DFT results

With r2SCAN on r2SCAN+rVV10 geometries, we obtain for a freestanding HfO₂ membrane with (010) faces and 12 cation layers, derived from the monoclinic P21/c polymorph (bare) (remark: not checked against measurements) a surface formation energy (mean of both faces) of 1.59 J/m², an energy difference E − Em (m: bulk monoclinic P21/c phase) of 217.4 meV per cation and a size of the vacuum-level shift from one face to the other of 0.00 eV.

Calculations on a freestanding ZrO₂ membrane with (1̄11) faces and 5 cation layers, derived from the monoclinic P21/c polymorph (with 2 × (O replaced by NH) on each face per 44 Å² cell) with r2SCAN+rVV10 (remark: not checked against measurements) yield a surface formation energy (mean of both faces, relative to the crystal and free NH3 and H2O at 0 K) of 2.08 J/m², a relative energy (references: monoclinic P21/c bulk, free NH₃ and free H₂O, 0 K) of 577.1 meV per cation and a substitution energy relative to the clean slab, per O replaced by NH, with NH₃ as reactant and H₂O as by-product (negative if exothermic) of 0.998 eV.

Calculations on a free-standing (011) film of 6 cation layers cut from polar orthorhombic (Pca21) Hf0.5Zr0.5O2 (polar axis c, Hf and Zr in alternate planes, with 3 H2O taken up on each face and 1 × (H⁺ taken off on the positive face and H⁺ added on the negative face) per 37 Å² cell) with LDA on r2SCAN+rVV10 geometries (remark: not checked against measurements) yield a surface formation energy (mean of both faces, relative to the crystal and free H2O at 0 K) of -0.50 J/m², an energy measured from the monoclinic (P21/c) bulk and a reservoir of free H₂O at 0 K of -150.5 meV per cation, an energy of the parent bulk crystal relative to the bulk monoclinic (P21/c) phase of 43.3 meV per cation and a H₂O adsorption energy per cell relative to the bare film (negative = favorable) of -11.690 eV.